We ran r²SCAN+U+rVV10 on FeTlRbCl₄ (space group P1̄) and found that its m_e* at 12° from [110] is 33 mₑ.
When ScAgTlCl₆ (space group C2) is calculated with r²SCAN+rVV10, the Sc quadrupolar coupling magnitude is 7.85 MHz and the highest pure quadrupole resonance frequency of scandium is 1.63 MHz.
We ran r2SCAN on MnZrHfSi₂ (space group C2/m) and found that its total magnetic moment per atom is 0.00 μB per atom.
When Ba2MnAs2 (space group Ibam) is calculated with r²SCAN+rVV10, the m_e* along c is 0.24 mₑ, the electron mass parallel to the b-axis is 0.81 mₑ and the effective electron mass in the a direction is 0.86 mₑ.
When RhFe₂Sr₃O₉ (space group P4/mmm) is calculated with r²SCAN+U, the 450 nm reflectance is 23 %, the 550 nm reflectance is 26 %, the 633 nm reflectance is 36 % and the 650 nm reflectance is 35 %.
We ran r2SCAN on RhY₃Ge₃ (space group C2/m) and found that its elastic stiffness C46 is 0.4 GPa.
We ran r2SCAN on Zr₂ThBa₃O₉ (space group P3̄m1) and found that its E_hull is 48 meV atom⁻¹, its E_coh is 6.84 eV atom⁻¹, its theoretical density is 6.63 g/cm3 and its SOC-corrected formation energy is -3.570 eV atom⁻¹.
We ran r2SCAN on FeNiCu (space group Imm2) and found that its CIELAB lightness L* is 82, its CIELAB a* is -1, its b* value is 0.00 and its CIELAB chroma C* is 1.